## solid solution of 38 mol% GaAs in GaP, Be-doped at a level of 10^17.6 cm⁻³, grown under hydrogen (10^−1 bar, 720 °C, anion share 1) and thermally annealed at 550 °C
VASP (PBEsol) results
log10 of the hole concentration in cm⁻³: 17.54
acceptor ionisation energy: 0.0320 eV
solute supersaturation Δμ: -0.659 eV

## trigonal Nb3TeCl7 [P3m1, No. 156]
r²SCAN+rVV10 results
average volume per atom: 25 Å3/atom

## cubic Rb9I7 [Fm-3m, No. 225]
r²SCAN+rVV10 results
net spin moment: 0.0 μB/atom

## GaAs doped to 10^19.6 cm⁻³ with beryllium, grown at 900 °C in 10^−1 bar of hydrogen with the anion chemical potential a fraction 0.62 of the way from the anion-poor to the anion-rich limit, and subsequently annealed at 725 °C
HSE (33% exact exchange) defect energies in mass action results
log10 of the hole concentration in cm⁻³: 19.60
base-10 logarithm of the equilibrium solubility in cm⁻³: 20.07
solute supersaturation Δμ: -0.238 eV

## monoclinic LiPb2F5 [C2/m, No. 12]
r²SCAN results
E_f: -2.7 eV per atom

## tetragonal NbCu4Al8 [I4/mmm, No. 139]
r²SCAN results
average volume per atom: 14 Å3/atom

## tetragonal Sr3BN3 [P4/mmm, No. 123]
r²SCAN results
theoretical band gap: 0.9 eV

## cubic BaNi4In [F-43m, No. 216]
r²SCAN results
average volume per atom: 16 Å3/atom